Simulation summary

formula  case  method  remark  result
amorphous indium gallium zinc oxide with an atomic ratio of In:Ga:Zn = 10:1:1  In atom (bonded to 5 O; 3.48 Å from the defect) at interstitial H (charge +1; as a hydroxyl; nearest metals In at 2.6 Å, In at 2.6 Å, Zn at 2.7 Å, In at 2.8 Å and In at 3.3 Å)  r²SCAN  such values missed their lab check, which had only other elements; a learned potential made the glass  ¹¹⁵In quadrupolar coupling constant C_Q 280 MHz; quadrupolar asymmetry parameter ηQ 0.57
amorphous In-Ga-Zn oxide (In:Ga:Zn = 2:1:2)  In atom (bonded to 6 O; 2.62 Å from the defect) at interstitial H (charge -1; as H on metal; nearest metals Zn at 1.6 Å, In at 2.1 Å, In at 2.6 Å, In at 3.0 Å and In at 3.4 Å)  r²SCAN  such values missed their lab check, which had only other elements; a learned potential made the glass; usually not the lowest form at this charge  ¹¹⁵In quadrupolar coupling constant C_Q 235 MHz; quadrupolar asymmetry parameter ηQ 0.27
amorphous indium gallium zinc oxide with an atomic ratio of In:Ga:Zn = 3:2:1  In atom (with a share of the trapped electrons; neighbours O at 2.16, 2.20, 2.24, 2.32 and 2.55 Å; nearest metal In at 2.94 Å; 1.67 Å from the defect) at an O vacancy with one H 2.4 Å away (charge -1; as H on metal; the missing O was bonded to 1 In, 1 Ga and 2 Zn; the metals nearest to the vacant site are In at 1.7 Å, In at 1.9 Å, Ga at 2.5 Å, In at 2.5 Å and In at 3.4 Å)  LAK on r2SCAN geometries  such values missed their lab check, which had only other elements; a learned potential made the glass; it may ionize in a larger cell; metals trap two of the electrons, and in HSE06 such forms are almost never as stable as charge +1  ¹¹⁵In quadrupolar coupling constant C_Q 154 MHz; quadrupolar asymmetry parameter ηQ 0.73
a-InGaO (In:Ga = 1:2)  In atom (bonded to 5 O and 1 H; to 6 O without the defect; 2.09 Å from the defect) at interstitial H (charge -1; as H on metal; nearest metals Ga at 1.8 Å, In at 2.1 Å, In at 2.4 Å, In at 3.3 Å and Ga at 3.5 Å)  r²SCAN  such values missed their lab check, which had only other elements; a learned potential made the glass; usually not the lowest form at this charge; includes a lasting rearrangement of the glass  ¹¹⁵In quadrupolar coupling constant C_Q -231 MHz; quadrupolar asymmetry parameter ηQ 0.59
a-InGaO (In:Ga = 2:1)  In atom (bonded to 5 O at 2.08 to 2.22 Å), defect-free, melt-quenched sample 7  r2SCAN with semicore states  such values missed their lab check, which had only other elements; a learned potential made the glass  ¹¹⁵In quadrupolar coupling constant C_Q 85 MHz
a-InGaO (In:Ga = 1:1)  In atom (with a share of the trapped electrons; neighbours O at 2.05, 2.10 and 2.13 Å; nearest metal In at 2.75 Å; 1.56 Å from the defect) at an O vacancy with one H 2.5 Å away (charge -1; as H on metal; the missing O was bonded to 3 In; the metals nearest to the vacant site are In at 1.6 Å, In at 1.9 Å, In at 2.2 Å, Ga at 3.2 Å and In at 3.5 Å)  LAK on r2SCAN geometries  such values missed their lab check, which had only other elements; a learned potential made the glass; metals trap two of the electrons, and in HSE06 such forms are almost never as stable as charge +1  ¹¹⁵In quadrupolar coupling constant C_Q -271 MHz; quadrupolar asymmetry parameter ηQ 0.55
a-InGaO (In:Ga = 3:1)  In atom (bonded to 5 O; to 6 O without the defect; 3.60 Å from the defect) at an O vacancy holding two H (charge 0; as two H on metals; the missing O was bonded to 4 In; nearest metals In at 2.2 Å, In at 2.2 Å, In at 2.2 Å, In at 2.4 Å and In at 3.7 Å)  LAK on r2SCAN geometries  such values missed their lab check, which had only other elements; a learned potential made the glass; the sign means little, as η is near 1  ¹¹⁵In quadrupolar coupling constant C_Q 265 MHz
a-InZnO (In:Zn = 1:2)  In atom (bonded to 6 O; 3.15 Å from the defect) at interstitial H (charge +1; as a hydroxyl; nearest metals Zn at 2.2 Å, Zn at 2.5 Å, In at 2.6 Å, In at 2.6 Å and In at 2.8 Å)  LAK on r2SCAN geometries  such values missed their lab check, which had only other elements; a learned potential made the glass  ¹¹⁵In quadrupolar coupling constant C_Q 126 MHz
amorphous InGaZnO4 quenched at 270 K/ps  In atom (bonded to 6 O; 3.53 Å from the defect) (the lower in coupling of 2 such) at an O vacancy with one H 2.7 Å away (charge -1; as H on metal; the missing O was bonded to 1 In, 1 Ga and 1 Zn; the metals nearest to the vacant site are In at 1.3 Å, Ga at 1.6 Å, Zn at 2.7 Å, In at 3.1 Å and Ga at 3.4 Å)  LAK on r2SCAN geometries  such values missed their lab check, which had only other elements; a learned potential made the glass; metals trap two of the electrons, and in HSE06 such forms are almost never as stable as charge +1  ¹¹⁵In quadrupolar coupling constant C_Q -227 MHz
amorphous indium gallium zinc oxide with an atomic ratio of In:Ga:Zn = 2:1:3  In atom (bonded to 5 O; 2.79 Å from the defect) at interstitial H (charge +1; as a hydroxyl; nearest metals Zn at 2.4 Å, Zn at 2.5 Å, In at 2.5 Å, Ga at 2.7 Å and In at 2.7 Å)  r²SCAN  such values missed their lab check, which had only other elements; a learned potential made the glass; includes a lasting rearrangement of the glass  ¹¹⁵In quadrupolar coupling constant C_Q -218 MHz; quadrupolar asymmetry parameter ηQ 0.50
amorphous indium gallium zinc oxide with an atomic ratio of In:Ga:Zn = 3:1:1  In atom (bonded to 6 O; 3.88 Å from the defect) at an O vacancy (charge +2; the missing O was bonded to 4 In; nearest metals In at 2.2 Å, In at 2.6 Å, In at 2.7 Å, In at 3.1 Å and In at 3.6 Å)  r²SCAN  such values missed their lab check, which had only other elements; a learned potential made the glass  ¹¹⁵In quadrupolar coupling constant C_Q 168 MHz; quadrupolar asymmetry parameter ηQ 0.88
amorphous indium gallium zinc oxide with an atomic ratio of In:Ga:Zn = 5:1:6  In atom (bonded to 5 O; 2.16 Å from the defect) at an O vacancy with one H 2.5 Å away (charge -1; as H on metal; the missing O was bonded to 3 In; the metals nearest to the vacant site are In at 1.9 Å, In at 2.2 Å, In at 2.4 Å, In at 2.5 Å and Ga at 3.6 Å)  r²SCAN  such values missed their lab check, which had only other elements; a learned potential made the glass; it may ionize in a larger cell; metals trap two of the electrons, and in HSE06 such forms are almost never as stable as charge +1; includes a lasting rearrangement of the glass  ¹¹⁵In quadrupolar coupling constant C_Q -203 MHz; quadrupolar asymmetry parameter ηQ 0.30
a-InZnO (In:Zn = 5:1)  In atom (bonded to 5 O; 3.79 Å from the defect) at an O vacancy holding one H (charge +1; as H on metal; the missing O was bonded to 3 In; nearest metals In at 2.0 Å, In at 2.3 Å, In at 2.3 Å, Zn at 3.0 Å and In at 3.4 Å)  r²SCAN  such values missed their lab check, which had only other elements; a learned potential made the glass  ¹¹⁵In quadrupolar coupling constant C_Q 135 MHz; quadrupolar asymmetry parameter ηQ 0.48
amorphous In2O3  In atom (with a share of the trapped electrons; neighbours O at 2.12, 2.13 and 2.14 Å; nearest metal In at 2.88 Å; 1.76 Å from the defect) at an O vacancy (charge 0; the missing O was bonded to 3 In; nearest metals In at 1.8 Å, In at 2.0 Å, In at 2.6 Å, In at 3.5 Å and In at 3.8 Å)  r²SCAN  such values missed their lab check, which had only other elements; a learned potential made the glass; the structure isn't a minimum in HSE06  ¹¹⁵In quadrupolar coupling constant C_Q -207 MHz; quadrupolar asymmetry parameter ηQ 0.41
a-InZnO (In:Zn = 2:1)  In atom (bonded to 6 O; 3.34 Å from the defect) at an O vacancy (charge +2; the missing O was bonded to 1 In and 3 Zn; nearest metals Zn at 1.9 Å, Zn at 2.3 Å, Zn at 2.4 Å, In at 2.5 Å and In at 3.3 Å)  LAK on r2SCAN geometries  such values missed their lab check, which had only other elements; a learned potential made the glass  ¹¹⁵In quadrupolar coupling constant C_Q 130 MHz
a-InZnO (In:Zn = 1:1)  In atom (bonded to 6 O at 2.16 to 2.21 Å), defect-free, melt-quenched sample 6  r2SCAN with semicore states  such values missed their lab check, which had only other elements; a learned potential made the glass  ¹¹⁵In quadrupolar coupling constant C_Q 200 MHz